First-principles data

Within DFT-r2SCAN, Ag4Hg2Sn2SeS7 (P1) is found to have a ΔH_f of -0.31 eV/atom.
The (010) surface plane of MgY₃Pd₂CuAl₂ (Amm2, no. 38) (6.2 Å thick layer) was studied in DFT-r2SCAN, where its average nearest-neighbor distance ⟨d_NN⟩ equals 2.733 angstrom, its geometric slab thickness excluding atomic radii equals 4.818 angstrom and its smallest interatomic separation equals 2.600 angstrom.
Silver incorporated on the palladium sublattice (site 3 of 5) in Pd₁₂Au₃Bi (P4/mmm, no. 123) (1-in-24 replacement) was studied in DFT-r2SCAN, where its N(E) within ~0.4 eV of E_F equals 0.955 states/eV per atom.
Within r²SCAN+SOC, PtCu₄ (I4/m, no. 87) is found to have a mean atomic volume of 12.3 Å³ per atom.
Y₆Au₅Sn (Cmmm, no. 65) was studied in DFT-PBEsol (remark: without LO-TO splitting), where its maximum zone-center phonon frequency (no LO-TO splitting) equals 175 cm⁻¹.
Within DFT (LDA), MgLaPdSi₂ (I-4m2, no. 119) (remark: doubtful: it includes the strain energy of another functional's geometry) is found to have a ΔH_f of -0.79 eV/atom.
A neutral Hf-on-Zr antisite in Hf2ZrCr2N5 (R-3m) (40-atom cell) was studied in PBEsol+DMFT, where its largest screened d-shell local moment in the paramagnetic phase equals 2.734 μ_B and its max. d-shell μ_inst equals 3.007 μ_B.
Within r²SCAN-L, CaLaN₄ (C2, no. 5) is found to have a N(E) within ~0.4 eV of E_F of 0.483 states/eV per atom.
Within DFT-r2SCAN, TiIrRh (P2/c) is found to have a ΔH_f of -0.77 eV/atom.
A sheet of lead cyanamide (Pnma, no. 62) (1-layer) was studied in rev-vdW-DF2, where its electron affinity χ equals 2.63 eV.
Ga substituting for V in Fr2VBr6 (Fm-3m) (1 in 4) was studied in DFT-r2SCAN, where its lattice parameter a equals 10.93 angstrom, its average nearest-neighbor distance at the 6-coordinate dopant site equals 2.564 angstrom and its change in cell volume per atom equals 0.941 %.
Sn₂TeSeO₁₀ (C2, no. 5) was studied in DFT-PBEsol, where its ΔH_f equals -1.05 eV/atom.